compound & space group & functional & result \\
\hline
Zr$_{2}$CuSb$_{3}$ & P$\bar{4}$m2 & DFT-r2SCAN & flat-surface solar absorptance 49 %; −ε′/ε″ (633 nm) 0.00; spectral reflectance at 633 nm 46 %; luminous transmittance in daylight (10 nm film) 31 %; polarised reflectance contrast ΔR at 633 nm 0 points; intermediate principal plasma energy normalized to the largest 1 \\
BaPtGe & P2$_{1}$3 & DFT-r2SCAN & flat-surface solar absorptance 53 %; −ε′/ε″ (633 nm) 0.00; spectral reflectance at 633 nm 41 %; luminous transmittance in daylight (10 nm film) 31 %; polarised reflectance contrast ΔR at 633 nm 0 points; mean interband contribution to Im ε between 800 and 2500 nm 20.5 \\